crystal  space group  functional  result
GaLa₃O₆  Cmc2₁  r2SCAN meta-GGA  mean linear thermal expansion coefficient at room temperature within the full quasi-harmonic approximation (r2SCAN) 9.7 ppm/K; degree of cancellation of the positive thermal expansivity contribution by negative-γ phonon modes at room temperature (r2SCAN meta-GGA) 0.00 %
SnBe₂SiP₄  I4̄  r2SCAN meta-GGA  degree of cancellation of the positive thermal expansivity contribution by negative-γ phonon modes at room temperature (r2SCAN meta-GGA) 4 %; mean linear thermal expansion coefficient at room temperature within the full quasi-harmonic approximation (r2SCAN) 5.0 ppm/K; maximum coefficient of linear thermal expansion in any direction at room temperature (r2SCAN) 5.3 ppm/K; minimum principal CTE α_min at room temperature (r2SCAN) 4.8 ppm/K; thermal expansion coefficient along the axis of lowest expansion at room temperature calculated with r2SCAN 4.8 ppm/K
WZr₃N₆  Cmc2₁  r2SCAN meta-GGA  max. principal κL (300 K, BTE, r2SCAN) 7.72 W/(m K)
YPd2Au4  I4/mmm  the bands' velocities (r2SCAN, with PBEsol's spin-orbit correction)  intraband plasma energy at the r2SCAN level 4.30 eV